## orthorhombic LaYO3 (space group Pnma)
DFT (r2SCAN) results
magnetization M: 0.00 μB/atom

## In3NaO2F6 (space group No. 164)
DFT (r2SCAN) results
E_form: -2.54 eV per atom